| Formula | Space group | System | Functional | Result |
|---|---|---|---|---|
| dhcp aluminium | - | - | DFT (r2SCAN) | near-Fermi-level density of states (DOS, window half-width ≈ 0.2 eV) 0.363 states/eV per atom; average v_F 13.77 10⁵ m/s |
| AgGaSeTe | #8 | using the InGaSeTe cell parameters | hybrid DFT (HSE06) | calculated bandgap energy 0.0 eV |